DFT results

compound; symmetry; theory; Hill shear modulus [GPa]; Hill-averaged Young's modulus [GPa]; elastic stiffness c11 [GPa]; elastic stiffness c12 [GPa]; elastic stiffness c13 [GPa]; elastic stiffness c33 [GPa]
AuInO2; R-3m; MACE-MPA-0 (machine-learned potential); 37.25; 100.2; 144.1; 66.53; 84.54; 249.9